Computed values

Within r²SCAN, an O atom (bonded to 3 In and 1 Zn; 3.80 Å from the defect) at interstitial H (charge -1; as H on metal; nearest metals In at 1.9 Å, Zn at 2.0 Å, In at 2.2 Å, In at 3.0 Å and In at 3.4 Å) in amorphous In-Zn oxide (In:Zn = 1:1) (remark: not checked against measurements; a learned potential made the glass; usually not the lowest form at this charge; includes a lasting rearrangement of the glass; without the cell's charged background, about 0.2 eV higher per unit of positive charge; with the core hole its sign may differ) is found to have an initial-state O 1s core-level binding energy shift relative to the O average in the defect-free film of 0.01 eV and a defect-induced initial-state shift in the O 1s binding energy of the same atom of -0.17 eV. An O atom (bonded to 1 In and 2 Ga; 2.91 Å from the defect) at an O vacancy (charge +2; the missing O was bonded to 1 Ga and 2 Zn; nearest metals Ga at 2.2 Å, Zn at 2.4 Å, Zn at 2.6 Å, Ga at 3.2 Å and Ga at 3.5 Å) in amorphous In-Ga-Zn-O (In:Ga:Zn = 1:4:1) was studied in r²SCAN (remark: not checked against measurements; a learned potential made the glass; includes a lasting rearrangement of the glass; without the cell's charged background, about 0.2 eV higher per unit of positive charge; with the core hole its sign may differ), where its initial-state O 1s core-level binding energy shift relative to the O average in the defect-free film equals 0.36 eV and its defect-induced initial-state shift in the O 1s binding energy of the same atom equals 0.26 eV. Within r²SCAN, an O atom (bonded to 4 In; 2.96 Å from the defect) at an O vacancy with one H 3.3 Å away (charge -1; as H on metal; the missing O was bonded to 3 In and 1 Zn; the metals nearest to the vacant site are In at 1.7 Å, In at 2.1 Å, In at 2.5 Å, In at 2.7 Å and Zn at 3.7 Å) in amorphous In-Ga-Zn oxide (In:Ga:Zn = 3:1:2) (remark: not checked against measurements; a learned potential made the glass; it may ionize in a larger cell; metals trap two of the electrons, and in HSE06 such forms are almost never as stable as charge +1; without the cell's charged background, about 0.2 eV higher per unit of positive charge; with the core hole its sign may differ) is found to have an initial-state O 1s core-level binding energy shift relative to the O average in the defect-free film of -0.14 eV and a defect-induced initial-state shift in the O 1s binding energy of the same atom of 0.10 eV. An O atom (bonded to 3 Ga; 3.34 Å from the defect) at an O vacancy with one H 3.9 Å away (charge +1; as H on metal; the missing O was bonded to 3 Ga; the metals nearest to the vacant site are Ga at 1.8 Å, Ga at 2.1 Å, Ga at 2.4 Å, Ga at 2.9 Å and Ga at 3.2 Å) in amorphous ternary oxide containing gallium and zinc in a mole ratio of 5 to 1 was studied in r²SCAN (remark: not checked against measurements; a learned potential made the glass; without the cell's charged background, about 0.2 eV higher per unit of positive charge; with the core hole its sign may differ), where its initial-state O 1s core-level binding energy shift relative to the O average in the defect-free film equals -0.05 eV and its defect-induced initial-state shift in the O 1s binding energy of the same atom equals -0.02 eV.